Simulation summary

formula, space group, method, result
Rb2SnAs2 (rubidium tin arsenide), #72, Boltzmann equation in r²SCAN+rVV10, "relative coherence contribution to the lattice thermal conductivity at 300 K (BTE, r2SCAN) 12.37 %; lattice thermal conductivity anisotropy κ_max/κ_min at 300 K (dispersion-corrected r2SCAN) 2.34; lattice thermal conductivity along the least conductive direction at 300 K (dispersion-corrected r2SCAN) 0.58 W/m-K; mean relative phonon linewidth at 300 K (dispersion-corrected r2SCAN) 3.8 %; direction-averaged lattice contribution to the thermal conductivity at 300 K from Boltzmann transport theory at the r2SCAN level 0.87 W/m-K"
Cu2ZrSe2S, C2/m, Boltzmann equation in r²SCAN, "relative coherence contribution to the lattice thermal conductivity at 300 K (BTE, r2SCAN) 9.58 %; ratio of largest to smallest principal lattice thermal conductivity at 300 K from the phonon Boltzmann equation at the r²SCAN level 2.09; lattice thermal conductivity along the least conductive direction at 300 K (BTE, r2SCAN) 0.99 W/m-K; average phonon linewidth-to-frequency ratio at 300 K from the Boltzmann transport equation with r2SCAN 5.19 %; isotropic average of the lattice thermal conductivity at 300 K at the r2SCAN level 1.61 W/m-K"
BaGa4O7, C2/c, Boltzmann equation in r²SCAN, "relative coherence contribution to the lattice thermal conductivity at 300 K (BTE, r2SCAN) 8.34 %; ratio of largest to smallest principal lattice thermal conductivity at 300 K from the phonon Boltzmann equation at the r²SCAN level 1.67; lattice thermal conductivity along the least conductive direction at 300 K (BTE, r2SCAN) 3.70 W/m-K; mean relative phonon linewidth at 300 K (r2SCAN) 1.9 %; isotropic average of the lattice thermal conductivity at 300 K at the r2SCAN level 4.62 W/m-K"
Cs2MgSnTe4 (cesium magnesium tin telluride), #121, Boltzmann equation in r²SCAN, "relative coherence contribution to the lattice thermal conductivity at 300 K (BTE, r2SCAN) 7.40 %; ratio of largest to smallest principal lattice thermal conductivity at 300 K from the phonon Boltzmann equation at the r²SCAN level 2.59; lattice thermal conductivity along the least conductive direction at 300 K (BTE, r2SCAN) 0.56 W/m-K; average phonon linewidth-to-frequency ratio at 300 K from the Boltzmann transport equation with r2SCAN 2.52 %; direction-averaged lattice contribution to the thermal conductivity at 300 K from Boltzmann transport theory at the r2SCAN level 0.86 W/m-K"